Simulation summary

Within MACE-MPA-0 (machine-learned potential), YLaGe2O7 (space group #5) is found to have a compression modulus of 105 GPa.
PbTiCl6 (space group #146) was studied in PET-MAD-S 1.6+D3(BJ) (machine-learned potential), where its compression modulus equals 14 GPa.
Within PET-OMat-S (machine-learned potential), In3Ga2Al3P3N5 (space group #8) is found to have a compression modulus of 106 GPa.
HfZr3TiN5 (space group #44) was studied in PET-MAD-S 1.6 (machine-learned potential), where its compression modulus equals 217 GPa.
Within PET-MAD-S 1.6 (machine-learned potential), GaAlNP (space group P3m1) is found to have a compression modulus of 110 GPa.
Mg2SnSiO6 (space group #146) was studied in MACE-MPA-0 (machine-learned potential), where its compression modulus equals 155 GPa.
HfZrSiN4 (space group #24) was studied in MACE-MPA-0 (machine-learned potential), where its compression modulus equals 154 GPa.
TaTiHf4Nb2Si8 (space group #65) was studied in PET-OMAD-S (machine-learned potential), where its compression modulus equals 145 GPa.
Ru3Co2NiAl6 (space group #164) was studied in SevenNet-0 (machine-learned potential), where its compression modulus equals 197 GPa.
Within PET-OMat-S (machine-learned potential), InGaS3 (space group #161) is found to have a compression modulus of 67 GPa.
Within GGA-PBEsol, Hf3Nb2C5 (space group R-3m) is found to have a compression modulus of 278 GPa.
Within GGA-PBE, K2PbSiTe4 (space group C2/m) is found to have a compression modulus of 25 GPa.